1. In₅GaTe₆, two-dimensional structure: DFT-r2SCAN (remark: doubtful: the cell and its end members may not have kept one structure) E_mix (reference: GaTe and InTe sheets of the same type) 6.607 meV per atom